Calculated properties

Compound; Method; Remark; Result
junction between AlSb0.125As0.875 and GaAs grown on GaAs(110); HSE06 with spin–orbit coupling; -; "CBO (GaAs − AlSb0.125As0.875) -0.0264 eV; VBO (AlSb0.125As0.875 − GaAs) -0.268 eV; calculated bandgap of AlSb0.125As0.875 1.60 eV; calculated bandgap of GaAs 1.30 eV"
junction between KTaO3 and La0.5Bi0.5Ga0.75Sc0.25O3 grown on AgNbO3(001); a dielectric-dependent hybrid with spin–orbit coupling; this method failed a lab check: barrier for electrons; CBO (La0.5Bi0.5Ga0.75Sc0.25O3 − KTaO3) 0.868 eV
Al0.0625Ga0.9375As0.1875Sb0.8125/InAs on GaSb(001); HSE06 with spin–orbit coupling; -; "CBO (InAs − Al0.0625Ga0.9375As0.1875Sb0.8125) -0.694 eV; VBO (Al0.0625Ga0.9375As0.1875Sb0.8125 − InAs) 0.502 eV; calculated bandgap of Al0.0625Ga0.9375As0.1875Sb0.8125 0.454 eV; calculated bandgap of InAs 0.263 eV"
junction between Al0.6875In0.3125As and In0.75Ga0.25As0.75P0.25 grown on InP(110); HSE06 with spin–orbit coupling; -; "CBO (In0.75Ga0.25As0.75P0.25 − Al0.6875In0.3125As) -0.662 eV; VBO (Al0.6875In0.3125As − In0.75Ga0.25As0.75P0.25) -0.261 eV; calculated bandgap of Al0.6875In0.3125As 1.63 eV; calculated bandgap of In0.75Ga0.25As0.75P0.25 0.710 eV"
In0.4375Ga0.5625As/AlAs on In0.375Al0.625As(001); HSE06 with spin–orbit coupling; -; "CBO (AlAs − In0.4375Ga0.5625As) 0.547 eV; VBO (In0.4375Ga0.5625As − AlAs) 0.472 eV; calculated bandgap of In0.4375Ga0.5625As 0.719 eV; calculated bandgap of AlAs 1.74 eV"
junction between AlAs and In0.1875Al0.8125As0.625Sb0.375 grown on AlAs0.8125Sb0.1875(001); HSE06 with spin–orbit coupling; -; "CBO (In0.1875Al0.8125As0.625Sb0.375 − AlAs) 0.184 eV; VBO (AlAs − In0.1875Al0.8125As0.625Sb0.375) -0.735 eV; calculated bandgap of AlAs 1.84 eV; calculated bandgap of In0.1875Al0.8125As0.625Sb0.375 1.29 eV"
Zn0.75Cd0.25S0.8125Te0.1875/Zn0.625Cd0.375S0.4375Se0.375Te0.1875 on GaAs(001); HSE06 with spin–orbit coupling; -; "CBO (Zn0.625Cd0.375S0.4375Se0.375Te0.1875 − Zn0.75Cd0.25S0.8125Te0.1875) -0.130 eV; VBO (Zn0.75Cd0.25S0.8125Te0.1875 − Zn0.625Cd0.375S0.4375Se0.375Te0.1875) -0.308 eV; calculated bandgap of Zn0.75Cd0.25S0.8125Te0.1875 2.12 eV; calculated bandgap of Zn0.625Cd0.375S0.4375Se0.375Te0.1875 1.68 eV"
junction between Ga0.75In0.25As and GaAs grown on Ga0.75In0.25As(110); HSE06 with spin–orbit coupling; -; "CBO (GaAs − Ga0.75In0.25As) 0.0951 eV; VBO (Ga0.75In0.25As − GaAs) -0.0273 eV; calculated bandgap of Ga0.75In0.25As 0.880 eV; calculated bandgap of GaAs 0.948 eV"
junction between Mg0.0625Cd0.0625Zn0.875O and ZnO grown on ZnO(10−10); HSE06 with spin–orbit coupling; -; "CBO (ZnO − Mg0.0625Cd0.0625Zn0.875O) 0.0715 eV; calculated bandgap of Mg0.0625Cd0.0625Zn0.875O 2.44 eV; calculated bandgap of ZnO 2.47 eV"
ZnTe/ZnS0.25Te0.75 on ZnS0.25Te0.75(001); HSE06 with spin–orbit coupling; -; "CBO (ZnS0.25Te0.75 − ZnTe) -0.476 eV; VBO (ZnTe − ZnS0.25Te0.75) 0.274 eV; calculated bandgap of ZnTe 2.02 eV; calculated bandgap of ZnS0.25Te0.75 1.82 eV"
junction between Al0.9375Ga0.0625As0.625P0.375 and Al0.5Ga0.5As0.375P0.625 grown on GaP(001); HSE06 with spin–orbit coupling; -; "CBO (Al0.5Ga0.5As0.375P0.625 − Al0.9375Ga0.0625As0.625P0.375) 0.206 eV; VBO (Al0.9375Ga0.0625As0.625P0.375 − Al0.5Ga0.5As0.375P0.625) -0.0682 eV; calculated bandgap of Al0.9375Ga0.0625As0.625P0.375 1.77 eV; calculated bandgap of Al0.5Ga0.5As0.375P0.625 1.91 eV"
junction between Zn0.75Mg0.25S0.625Te0.375 and Hg0.5Zn0.4375Mg0.0625S grown on MgS(110); HSE06 with spin–orbit coupling; -; "CBO (Hg0.5Zn0.4375Mg0.0625S − Zn0.75Mg0.25S0.625Te0.375) -1.30 eV; VBO (Zn0.75Mg0.25S0.625Te0.375 − Hg0.5Zn0.4375Mg0.0625S) 0.601 eV; calculated bandgap of Zn0.75Mg0.25S0.625Te0.375 2.33 eV; calculated bandgap of Hg0.5Zn0.4375Mg0.0625S 1.63 eV"